Relaxed structures from a DFT study of Ta on Zr's site at the coherent twin boundary through the cations on (111) in ZrN (Fm-3m)

They can include metastable forms and reference structures, such as a clean host or a free molecule. Learned potentials proposed many of the starting structures, and made any amorphous part.

A guest at one site (N126TaZr125), relaxed in r2SCAN:
252
Lattice="9.7285 0 0 -4.8643 8.4252 0 0 0 37.2119" pbc="T T T"
Zr 1.616 0.933 1.279
Zr 4.87 0.933 1.279
Zr 8.107 0.929 1.28
Zr -0.002 3.746 1.277
Zr 6.488 3.746 1.277
Zr 3.243 3.751 1.279
Zr -1.621 6.55 1.277
Zr 1.627 6.556 1.28
Zr 4.858 6.556 1.28
N 0.002 1.878 2.591
N 3.243 1.872 2.581
N 6.484 1.878 2.591
N -1.621 4.681 2.597
N 1.617 4.676 2.591
N 4.869 4.676 2.591
N -3.236 7.488 2.591
N -0.006 7.488 2.591
N 3.243 7.489 2.62
Zr 0.016 0.009 3.921
Zr 3.243 0.015 3.928
Zr 6.47 0.009 3.921
Zr 1.634 2.801 3.928
Zr 4.851 2.801 3.928
Zr 8.107 2.802 3.911
Zr 0.006 5.62 3.911
Zr 3.243 5.598 3.921
Zr 6.48 5.62 3.911
N 1.632 0.942 5.281
N 4.854 0.942 5.281
N 8.107 0.938 5.266
N 0 3.745 5.26
N 3.243 3.733 5.281
N 6.486 3.745 5.26
N -1.621 6.553 5.26
N 1.62 6.552 5.266
N 4.866 6.552 5.266
Ta 3.243 1.872 6.466
Zr 0.014 1.874 6.57
Zr 6.472 1.874 6.57
Zr -1.621 4.681 6.569
Zr 1.627 4.668 6.57
Zr 4.859 4.668 6.57
Zr -3.234 7.5 6.57
Zr -0.008 7.5 6.57
Zr 3.243 7.489 6.566
N 0.004 0.003 7.843
N 6.481 0.003 7.843
N 3.243 0.065 7.818
N 1.678 2.776 7.818
N 4.808 2.776 7.818
N 8.107 2.804 7.84
N 0.004 5.619 7.84
N 3.243 5.612 7.843
N 6.482 5.619 7.84
Zr 1.628 0.94 9.239
Zr 4.858 0.94 9.239
Zr 8.107 0.938 9.242
Zr 0.001 3.744 9.242
Zr 3.243 3.737 9.239
Zr 6.485 3.744 9.242
Zr -1.621 6.554 9.242
Zr 1.62 6.552 9.242
Zr 4.866 6.552 9.242
N 0.001 0 10.643
N 6.485 0 10.643
N -1.621 2.812 10.641
N 1.618 2.81 10.637
N 4.867 2.81 10.637
N -3.239 5.615 10.641
N -0.004 5.615 10.641
N 3.243 5.616 10.643
N -1.621 8.422 10.637
Zr 0.002 1.872 11.919
Zr 3.243 1.872 11.917
Zr 6.484 1.872 11.919
Zr -1.621 4.681 11.924
Zr 1.623 4.68 11.919
Zr 4.863 4.68 11.919
Zr -3.243 7.491 11.919
Zr 0 7.491 11.919
Zr 3.243 7.489 11.923
N 1.622 0.937 13.231
N 4.864 0.937 13.231
N 8.107 0.937 13.229
N 0 3.744 13.23
N 3.243 3.744 13.231
N 6.486 3.744 13.23
N -1.621 6.553 13.23
N 1.621 6.553 13.229
N 4.865 6.553 13.229
Zr 0 0 14.583
Zr 6.486 0 14.583
Zr 1.62 2.809 14.583
Zr 4.865 2.809 14.583
Zr 8.107 2.806 14.583
Zr 0.002 5.618 14.583
Zr 3.243 5.617 14.583
Zr 6.484 5.618 14.583
Zr -1.621 8.424 14.583
N 0.001 1.872 15.904
N 3.243 1.872 15.902
N 6.485 1.872 15.904
N -1.621 4.681 15.903
N 1.622 4.68 15.904
N 4.864 4.68 15.904
N -3.243 7.49 15.904
N 0 7.49 15.904
N 3.243 7.489 15.904
Zr 1.622 0.936 17.216
Zr 4.864 0.936 17.216
Zr 8.107 0.937 17.216
Zr 0 3.745 17.217
Zr 3.243 3.744 17.216
Zr 6.486 3.745 17.217
Zr -1.621 6.553 17.217
Zr 1.621 6.553 17.216
Zr 4.865 6.553 17.216
N 0 0 18.546
N 3.243 0 18.546
N 6.486 0 18.546
N -1.621 2.808 18.546
N 1.622 2.808 18.546
N 4.864 2.808 18.546
N -3.243 5.617 18.546
N 0 5.617 18.546
N 3.243 5.617 18.546
Zr 0 1.872 19.876
Zr 3.243 1.872 19.877
Zr 6.486 1.872 19.876
Zr -1.621 4.681 19.876
Zr 1.622 4.681 19.876
Zr 4.864 4.681 19.876
Zr -3.243 7.489 19.876
Zr 0 7.489 19.876
Zr 3.243 7.489 19.877
N 1.622 0.936 21.189
N 4.864 0.936 21.189
N 8.107 0.937 21.189
N 0 3.745 21.189
N 3.243 3.744 21.189
N 6.486 3.745 21.189
N -1.621 6.552 21.189
N 1.621 6.553 21.189
N 4.865 6.553 21.189
Zr 0 0 22.509
Zr 3.243 0 22.509
Zr 6.486 0 22.509
Zr -1.621 2.808 22.51
Zr 1.621 2.808 22.509
Zr 4.864 2.808 22.509
Zr -3.243 5.617 22.51
Zr 0 5.617 22.51
Zr 3.243 5.617 22.509
N 0 1.872 23.863
N 3.243 1.872 23.862
N 6.485 1.872 23.863
N -1.621 4.681 23.863
N 1.622 4.681 23.863
N 4.864 4.681 23.863
N -3.243 7.489 23.863
N 0 7.489 23.863
N 3.243 7.489 23.863
Zr 1.621 0.936 25.173
Zr 4.864 0.936 25.173
Zr 8.107 0.936 25.172
Zr 0 3.745 25.172
Zr 3.243 3.745 25.173
Zr 6.486 3.745 25.172
Zr -1.621 6.553 25.172
Zr 1.621 6.553 25.172
Zr 4.864 6.553 25.172
N 0 0 26.451
N 3.243 0 26.451
N 6.486 0 26.451
N -1.621 2.808 26.452
N 1.621 2.809 26.451
N 4.865 2.809 26.451
N -3.243 5.617 26.452
N 0 5.617 26.452
N 3.243 5.617 26.451
Zr 0.001 1.872 27.854
Zr 3.243 1.872 27.853
Zr 6.485 1.872 27.854
Zr -1.621 4.681 27.854
Zr 1.622 4.68 27.854
Zr 4.864 4.68 27.854
Zr -3.243 7.489 27.854
Zr 0 7.489 27.854
Zr 3.243 7.489 27.854
N 0.001 0.001 29.257
N 3.243 0.001 29.256
N 6.485 0.001 29.257
N -1.621 2.808 29.258
N 1.622 2.808 29.256
N 4.863 2.808 29.256
N -3.243 5.617 29.258
N 0 5.617 29.258
N 3.243 5.616 29.257
Zr 1.622 0.936 30.54
Zr 4.864 0.936 30.54
Zr 8.107 0.935 30.536
Zr 0.001 3.744 30.537
Zr 3.243 3.744 30.54
Zr 6.485 3.744 30.537
Zr -1.621 6.554 30.537
Zr 1.623 6.554 30.536
Zr 4.863 6.554 30.536
N -0.002 1.874 31.847
N 3.243 1.872 31.843
N 6.488 1.874 31.847
N -1.621 4.681 31.847
N 1.618 4.681 31.847
N 4.867 4.681 31.847
N -3.242 7.486 31.847
N -0.001 7.486 31.847
N 3.243 7.489 31.847
Zr 0.001 0 33.197
Zr 3.243 0.005 33.199
Zr 6.485 0 33.197
Zr -1.621 2.808 33.198
Zr 1.625 2.806 33.199
Zr 4.86 2.806 33.199
Zr -3.243 5.617 33.198
Zr 0 5.617 33.198
Zr 3.243 5.616 33.197
N 1.619 0.935 34.522
N 4.867 0.935 34.522
N 8.107 0.933 34.521
N -0.001 3.745 34.517
N 3.243 3.748 34.522
N 6.486 3.745 34.517
N -1.621 6.552 34.517
N 1.624 6.554 34.521
N 4.862 6.554 34.521
Zr -0.001 1.875 35.834
Zr 3.243 1.872 35.828
Zr 6.486 1.875 35.834
Zr -1.621 4.681 35.835
Zr 1.619 4.68 35.834
Zr 4.867 4.68 35.834
Zr -3.241 7.487 35.834
Zr -0.002 7.487 35.834
Zr 3.243 7.489 35.842
N 0.001 0.001 37.158
N 3.243 0.003 37.165
N 6.485 0.001 37.158
N 1.624 2.807 37.165
N 4.861 2.807 37.165
N 8.107 2.805 37.166
N 0.003 5.619 37.166
N 3.243 5.616 37.158
N 6.483 5.619 37.166

A guest at one site (N126TaZr125), relaxed in r2SCAN:
252
Lattice="9.7285 0 0 -4.8643 8.4252 0 0 0 37.2119" pbc="T T T"
Zr 1.616 0.933 1.286
Zr 4.864 0.934 1.279
Zr 8.112 0.933 1.286
Zr 0 3.745 1.283
Zr 3.241 3.746 1.279
Zr 6.488 3.746 1.279
Zr -1.621 6.553 1.283
Zr 1.621 6.553 1.283
Zr 4.864 6.559 1.286
N 0 1.837 2.608
N 3.24 1.871 2.589
N 6.488 1.871 2.589
N -1.627 4.678 2.597
N 1.627 4.678 2.597
N 4.864 4.683 2.589
N -3.273 7.507 2.608
N 0 7.495 2.597
N 3.273 7.507 2.608
Ta 0 0 3.92
Zr 3.226 0.001 3.906
Zr 6.503 0.001 3.906
Zr 1.614 2.793 3.906
Zr 4.864 2.808 3.906
Zr 8.115 2.793 3.906
Zr 0 5.617 3.903
Zr 3.252 5.631 3.906
Zr 6.476 5.631 3.906
N 1.599 0.923 5.233
N 4.864 0.93 5.248
N 8.13 0.923 5.233
N 3.238 3.747 5.248
N 6.491 3.747 5.248
N 4.864 6.579 5.233
N 0 3.745 5.253
N -1.621 6.553 5.253
N 1.621 6.553 5.253
Zr 0 1.863 6.545
Zr -3.251 7.494 6.545
Zr 3.251 7.494 6.545
Zr 3.237 1.869 6.554
Zr 6.491 1.869 6.554
Zr -1.624 4.679 6.564
Zr 1.624 4.679 6.564
Zr 4.864 4.687 6.554
Zr 0 7.492 6.564
N 0 0 7.837
N 3.239 -0.001 7.837
N 6.489 -0.001 7.837
N -1.619 2.806 7.837
N 1.619 2.806 7.837
N 4.864 2.808 7.822
N -3.244 5.62 7.837
N 0 5.617 7.837
N 3.244 5.62 7.837
Zr 1.622 0.936 9.238
Zr 4.864 0.936 9.238
Zr 8.107 0.936 9.238
Zr 0 3.744 9.24
Zr 3.242 3.745 9.238
Zr 6.486 3.745 9.238
Zr -1.622 6.553 9.24
Zr 1.622 6.553 9.24
Zr 4.864 6.553 9.238
N 0 0 10.642
N 3.244 0.001 10.642
N 6.485 0.001 10.642
N 1.623 2.809 10.642
N 4.864 2.808 10.637
N 8.106 2.809 10.642
N 0 5.617 10.643
N 3.243 5.616 10.642
N 6.485 5.616 10.642
Zr 0 1.872 11.919
Zr 3.243 1.872 11.92
Zr 6.485 1.872 11.92
Zr -1.622 4.681 11.92
Zr 1.622 4.681 11.92
Zr 4.864 4.68 11.92
Zr -3.243 7.489 11.919
Zr 0 7.489 11.92
Zr 3.243 7.489 11.919
N 1.621 0.936 13.23
N 4.864 0.936 13.23
N 8.107 0.936 13.23
N 0 3.744 13.23
N 3.243 3.745 13.23
N 6.486 3.745 13.23
N -1.621 6.553 13.23
N 1.621 6.553 13.23
N 4.864 6.553 13.23
Zr 0 0 14.583
Zr 3.243 0 14.583
Zr 6.486 0 14.583
Zr -1.621 2.808 14.583
Zr 1.621 2.808 14.583
Zr 4.864 2.808 14.583
Zr -3.243 5.617 14.583
Zr 0 5.617 14.583
Zr 3.243 5.617 14.583
N 0 1.872 15.904
N 3.243 1.872 15.904
N 6.485 1.872 15.904
N -1.622 4.681 15.904
N 1.622 4.681 15.904
N 4.864 4.68 15.904
N -3.243 7.489 15.904
N 0 7.489 15.904
N 3.243 7.489 15.904
Zr 1.621 0.936 17.217
Zr 4.864 0.936 17.218
Zr 8.107 0.936 17.217
Zr 0 3.745 17.217
Zr 3.243 3.745 17.218
Zr 6.486 3.745 17.218
Zr -1.621 6.553 17.217
Zr 1.621 6.553 17.217
Zr 4.864 6.553 17.217
N 0 0 18.548
N 3.243 0 18.547
N 6.486 0 18.547
N -1.621 2.808 18.547
N 1.621 2.808 18.547
N 4.864 2.808 18.548
N -3.243 5.617 18.547
N 0 5.617 18.547
N 3.243 5.617 18.547
Zr 0 1.873 19.877
Zr 3.243 1.872 19.877
Zr 6.486 1.872 19.877
Zr -1.621 4.681 19.877
Zr 1.621 4.681 19.877
Zr 4.864 4.681 19.877
Zr -3.242 7.489 19.877
Zr 0 7.488 19.877
Zr 3.242 7.489 19.877
N 1.621 0.936 21.19
N 4.864 0.936 21.19
N 8.107 0.936 21.19
N 0 3.744 21.191
N 3.243 3.744 21.19
N 6.486 3.744 21.19
N -1.622 6.553 21.191
N 1.622 6.553 21.191
N 4.864 6.553 21.19
Zr 0 0 22.511
Zr 3.243 0 22.511
Zr 6.486 0 22.511
Zr -1.622 2.808 22.511
Zr 1.622 2.808 22.511
Zr 4.864 2.808 22.512
Zr -3.243 5.617 22.511
Zr 0 5.617 22.511
Zr 3.243 5.617 22.511
N 0 1.872 23.864
N 3.243 1.872 23.864
N 6.486 1.872 23.864
N -1.621 4.681 23.864
N 1.621 4.681 23.864
N 4.864 4.681 23.864
N -3.243 7.489 23.864
N 0 7.489 23.864
N 3.243 7.489 23.864
Zr 1.621 0.936 25.175
Zr 4.864 0.936 25.174
Zr 8.107 0.936 25.175
Zr 0 3.745 25.174
Zr 3.243 3.745 25.174
Zr 6.486 3.745 25.174
Zr -1.621 6.553 25.174
Zr 1.621 6.553 25.174
Zr 4.864 6.553 25.175
N 0 0 26.453
N 3.243 0 26.453
N 6.485 0 26.453
N -1.622 2.808 26.453
N 1.622 2.808 26.453
N 4.864 2.808 26.454
N -3.243 5.616 26.453
N 0 5.617 26.454
N 3.243 5.616 26.453
Zr 0 1.872 27.856
Zr 3.243 1.872 27.856
Zr 6.486 1.872 27.856
Zr -1.622 4.681 27.856
Zr 1.622 4.681 27.856
Zr 4.864 4.681 27.856
Zr -3.243 7.489 27.856
Zr 0 7.489 27.856
Zr 3.243 7.489 27.856
N 0 0 29.257
N 3.242 0 29.259
N 6.486 0 29.259
N -1.621 2.808 29.259
N 1.621 2.808 29.259
N 4.864 2.808 29.26
N -3.243 5.617 29.259
N 0 5.617 29.259
N 3.243 5.617 29.259
Zr 1.621 0.936 30.541
Zr 4.864 0.935 30.539
Zr 8.108 0.936 30.541
Zr 0 3.745 30.541
Zr 3.242 3.745 30.539
Zr 6.487 3.745 30.539
Zr -1.621 6.553 30.541
Zr 1.621 6.553 30.541
Zr 4.864 6.554 30.541
N 0 1.873 31.847
N 3.245 1.873 31.848
N 6.484 1.873 31.848
N -1.623 4.68 31.849
N 1.623 4.68 31.849
N 4.864 4.678 31.848
N -3.242 7.489 31.847
N 0 7.49 31.849
N 3.242 7.489 31.847
Zr 0 0 33.201
Zr 3.242 -0.001 33.202
Zr 6.487 -0.001 33.202
Zr -1.62 2.808 33.202
Zr 1.62 2.808 33.202
Zr 4.864 2.808 33.203
Zr -3.243 5.618 33.202
Zr 0 5.617 33.196
Zr 3.243 5.618 33.202
N 1.622 0.936 34.523
N 4.864 0.933 34.521
N 8.107 0.936 34.523
N 0 3.747 34.525
N 3.24 3.746 34.521
N 6.489 3.746 34.521
N -1.619 6.551 34.525
N 1.619 6.551 34.525
N 4.864 6.552 34.523
Zr 0 1.869 35.835
Zr 3.244 1.873 35.832
Zr 6.484 1.873 35.832
Zr -1.623 4.68 35.84
Zr 1.623 4.68 35.84
Zr 4.864 4.679 35.832
Zr -3.245 7.491 35.835
Zr 0 7.49 35.84
Zr 3.245 7.491 35.835
N 0 0 37.168
N 3.239 0.001 37.165
N 6.49 0.001 37.165
N -1.62 2.805 37.165
N 1.62 2.805 37.165
N 4.864 2.808 37.165
N -3.245 5.62 37.165
N 0 5.617 37.174
N 3.245 5.62 37.165

A guest at one site (N126TaZr125), relaxed in r2SCAN:
252
Lattice="9.7285 0 0 -4.8643 8.4252 0 0 0 37.2119" pbc="T T T"
Zr 1.621 0.936 1.276
Zr 4.865 0.935 1.278
Zr 8.107 0.935 1.278
Zr 0 3.745 1.278
Zr 3.242 3.745 1.278
Zr 6.486 3.745 1.278
Zr -1.62 6.553 1.278
Zr 1.621 6.553 1.276
Zr 4.863 6.553 1.278
N -0.001 1.873 2.588
N 3.243 1.873 2.588
N 6.486 1.871 2.59
N -1.62 4.681 2.59
N 1.621 4.682 2.591
N 4.863 4.681 2.59
N -3.243 7.488 2.588
N 0.001 7.488 2.591
N 3.242 7.488 2.591
Zr 0.002 0.001 3.913
Zr 3.241 0.001 3.913
Zr 6.486 0 3.918
Zr -1.621 2.808 3.912
Zr 1.621 2.806 3.913
Zr 4.864 2.808 3.912
Zr -3.243 5.617 3.912
Zr 0 5.617 3.918
Zr 3.243 5.617 3.918
N 1.621 0.936 5.266
N 4.865 0.935 5.264
N 8.107 0.935 5.264
N 0.001 3.746 5.264
N 3.242 3.746 5.264
N 6.486 3.745 5.264
N -1.62 6.553 5.264
N 1.621 6.553 5.28
N 4.863 6.553 5.264
Zr 0 1.872 6.561
Zr 3.243 1.872 6.561
Zr 6.486 1.871 6.57
Zr -1.62 4.681 6.57
Zr 1.621 4.679 6.574
Zr 4.863 4.681 6.57
Zr -3.243 7.489 6.561
Zr -0.002 7.49 6.574
Zr 3.244 7.49 6.574
N 0.043 0.025 7.876
N 3.2 0.025 7.876
N 6.486 0.005 7.851
N -1.617 2.806 7.851
N 1.621 2.759 7.876
N 4.859 2.806 7.851
N -3.243 5.622 7.851
N -0.004 5.614 7.851
N 3.247 5.614 7.851
Ta 1.621 0.936 9.248
Zr 4.845 0.941 9.248
Zr 8.127 0.941 9.248
Zr 0.005 3.725 9.248
Zr 3.238 3.725 9.248
Zr 6.486 3.745 9.248
Zr -1.635 6.567 9.248
Zr 1.621 6.553 9.248
Zr 4.878 6.567 9.248
N 0.042 0.024 10.62
N 3.2 0.024 10.62
N 6.486 0.005 10.645
N -1.617 2.806 10.645
N 1.621 2.759 10.62
N 4.859 2.806 10.645
N -3.243 5.622 10.645
N -0.004 5.614 10.645
N 3.247 5.614 10.645
Zr 0 1.872 11.935
Zr 3.243 1.872 11.935
Zr 6.486 1.871 11.927
Zr -1.62 4.681 11.927
Zr 1.621 4.679 11.923
Zr 4.863 4.681 11.927
Zr -3.243 7.489 11.935
Zr -0.002 7.49 11.923
Zr 3.244 7.49 11.923
N 1.621 0.936 13.23
N 4.865 0.935 13.232
N 8.107 0.935 13.232
N 0.001 3.746 13.232
N 3.242 3.746 13.232
N 6.486 3.745 13.232
N -1.62 6.553 13.232
N 1.621 6.553 13.217
N 4.863 6.553 13.232
Zr 0.002 0.001 14.584
Zr 3.241 0.001 14.584
Zr 6.486 0 14.579
Zr -1.621 2.808 14.584
Zr 1.621 2.806 14.584
Zr 4.864 2.808 14.584
Zr -3.243 5.617 14.584
Zr 0 5.617 14.579
Zr 3.243 5.617 14.579
N -0.001 1.873 15.908
N 3.243 1.873 15.908
N 6.486 1.871 15.906
N -1.62 4.681 15.906
N 1.621 4.682 15.905
N 4.863 4.681 15.906
N -3.243 7.488 15.908
N 0.001 7.488 15.905
N 3.242 7.488 15.905
Zr 1.621 0.936 17.22
Zr 4.865 0.935 17.218
Zr 8.107 0.935 17.218
Zr 0 3.745 17.218
Zr 3.242 3.745 17.218
Zr 6.486 3.745 17.219
Zr -1.62 6.553 17.218
Zr 1.621 6.553 17.22
Zr 4.863 6.553 17.218
N 0 0 18.547
N 3.243 0 18.547
N 6.486 0 18.547
N -1.622 2.809 18.546
N 1.621 2.808 18.547
N 4.865 2.809 18.546
N -3.243 5.616 18.546
N 0 5.617 18.547
N 3.243 5.617 18.547
Zr -0.001 1.873 19.877
Zr 3.243 1.873 19.877
Zr 6.486 1.872 19.877
Zr -1.621 4.681 19.877
Zr 1.621 4.681 19.876
Zr 4.864 4.681 19.877
Zr -3.243 7.488 19.877
Zr 0 7.489 19.876
Zr 3.243 7.489 19.876
N 1.621 0.936 21.189
N 4.864 0.936 21.19
N 8.107 0.936 21.19
N 0 3.745 21.19
N 3.242 3.745 21.19
N 6.486 3.745 21.19
N -1.621 6.553 21.19
N 1.621 6.553 21.191
N 4.864 6.553 21.19
Zr 0 0 22.512
Zr 3.243 0 22.512
Zr 6.486 0.001 22.511
Zr -1.621 2.808 22.511
Zr 1.621 2.808 22.512
Zr 4.864 2.808 22.511
Zr -3.243 5.617 22.511
Zr -0.001 5.616 22.511
Zr 3.243 5.616 22.511
N -0.001 1.873 23.862
N 3.244 1.873 23.862
N 6.486 1.873 23.863
N -1.622 4.68 23.863
N 1.621 4.681 23.862
N 4.865 4.68 23.863
N -3.243 7.488 23.862
N 0 7.489 23.862
N 3.243 7.489 23.862
Zr 1.621 0.936 25.17
Zr 4.864 0.936 25.172
Zr 8.108 0.936 25.172
Zr 0.001 3.744 25.172
Zr 3.242 3.744 25.172
Zr 6.486 3.745 25.172
Zr -1.621 6.554 25.172
Zr 1.621 6.553 25.172
Zr 4.864 6.554 25.172
N 0 0 26.453
N 3.243 0 26.453
N 6.486 0 26.452
N -1.621 2.808 26.452
N 1.621 2.808 26.453
N 4.864 2.808 26.452
N -3.243 5.617 26.452
N 0 5.617 26.452
N 3.243 5.617 26.452
Zr 0 1.872 27.854
Zr 3.243 1.872 27.854
Zr 6.486 1.872 27.854
Zr -1.622 4.681 27.854
Zr 1.621 4.681 27.854
Zr 4.864 4.681 27.854
Zr -3.243 7.489 27.854
Zr 0 7.489 27.854
Zr 3.243 7.489 27.854
N 0 0 29.256
N 3.243 0 29.256
N 6.486 0 29.256
N -1.621 2.808 29.256
N 1.621 2.808 29.256
N 4.864 2.808 29.256
N -3.243 5.617 29.256
N 0 5.617 29.256
N 3.243 5.617 29.256
Zr 1.621 0.936 30.538
Zr 4.864 0.936 30.536
Zr 8.108 0.936 30.536
Zr 0.001 3.744 30.536
Zr 3.242 3.744 30.536
Zr 6.486 3.745 30.536
Zr -1.621 6.554 30.536
Zr 1.621 6.553 30.536
Zr 4.864 6.554 30.536
N -0.001 1.873 31.846
N 3.244 1.873 31.846
N 6.486 1.873 31.845
N -1.622 4.68 31.845
N 1.621 4.681 31.846
N 4.865 4.68 31.845
N -3.243 7.488 31.846
N 0 7.489 31.846
N 3.243 7.489 31.846
Zr 0 0 33.197
Zr 3.243 0 33.197
Zr 6.486 0.001 33.197
Zr -1.621 2.808 33.197
Zr 1.621 2.808 33.197
Zr 4.864 2.808 33.197
Zr -3.243 5.617 33.197
Zr -0.001 5.616 33.197
Zr 3.243 5.616 33.197
N 1.621 0.936 34.519
N 4.864 0.936 34.518
N 8.107 0.936 34.518
N 0 3.745 34.518
N 3.242 3.745 34.518
N 6.486 3.745 34.518
N -1.621 6.553 34.518
N 1.621 6.553 34.518
N 4.864 6.553 34.518
Zr -0.001 1.873 35.831
Zr 3.243 1.873 35.831
Zr 6.486 1.872 35.832
Zr -1.621 4.681 35.832
Zr 1.621 4.681 35.833
Zr 4.864 4.681 35.832
Zr -3.243 7.488 35.831
Zr 0 7.489 35.833
Zr 3.243 7.489 35.833
N 0 0 37.161
N 3.243 0 37.161
N 6.486 0 37.161
N -1.622 2.809 37.162
N 1.621 2.808 37.161
N 4.865 2.809 37.162
N -3.243 5.616 37.162
N 0 5.617 37.161
N 3.243 5.617 37.161
